Calculated properties

Task: estimate the DFT-LDA result for BeTe (F-43m).
Answer: calculated smallest direct gap 3.588 eV
As measured, BeTe (F-43m) has a smallest direct gap of 4.1 eV (298 K).

Q: What does DD-RSH-CAM give for trigonal BaNbSbO6 (P312)?
A: The calculated smallest direct gap is 5.576 eV and the median optical excitation energy is 11.75 eV.

Q: What does CAM-B3LYP give for zincblende gallium nitride (F-43m) (+1.6% uniaxial strain along [110], other dimensions held)?
A: The calculated smallest direct gap is 5.910 eV, the strain energy is 3.455 meV/atom and the uniaxial stress (tension positive) is 6.236 GPa.
Experimentally, unstrained GaN (zincblende, F-43m) has a band gap of 3.28 eV (0 K).

Task: estimate the HSEsol result for AlGaSe2Te (R3m).
Answer: calculated smallest direct gap 0.681 eV